PBEsol predicts that Ir-site Ag (AgIr) in MnIrPt2 (P4/mmm, no. 123) (1-in-8 replacement) has a near-Fermi-level density of states (DOS, window half-width ≈ 0.4 eV) of 0.869 states/eV per atom, a spin polarization around the Fermi energy of 0.09 %, a cell spin magnetic moment of 0.366 μ_B and a largest local magnetic moment (spin contribution) of 3.514 μ_B.